Calculated properties

CaHg2Bi (I4/mmm) by r²SCAN+rVV10 -> bulk modulus 47 GPa
CaPd2As (Pnma) by DFT (PBEsol) -> bulk modulus 107 GPa